Computed values

crystal & method & remark & result \\
\hline
S/W(100) (single adatom) & r²SCAN+rVV10 & the slab's magnetism may be an artefact & shortest adatom–W bond length at the global-minimum site 2.52 Å; height above the topmost atom of the clean surface at the most stable adsorption site 1.15 Å; QTAIM (Bader) charge at the minimum-energy site -1.08 e; absolute Hirshfeld spin moment of the adatom at its most stable site 0.00 μB \\
lone Ti adatom on W-terminated WC(0001) with nothing else adsorbed & r²SCAN+rVV10 & - & nearest-neighbour distance to W at the saddle point for the most facile hop 2.57 Å; z$_{TS}$ − z$_{top}$(clean) for the lowest-barrier hop 2.08 Å; Bader charge in the transition state (TS) of the easiest hop 0.76 e; abs(μ$_{spin}$) on the adatom (Hirshfeld, easiest-hop saddle) 1.70 μB \\
single Co atom adsorbed on a pseudomorphic W bilayer on Mo(110) & r²SCAN+rVV10 & functionals disagree on its spin; the added element's arrangement is assumed & nearest-neighbour distance to W at the saddle point for the most facile hop 2.40 Å; z$_{TS}$ − z$_{top}$(clean) for the lowest-barrier hop 1.95 Å; Bader charge in the transition state (TS) of the easiest hop -0.12 e; abs(μ$_{spin}$) on the adatom (Hirshfeld, easiest-hop saddle) 1.98 μB \\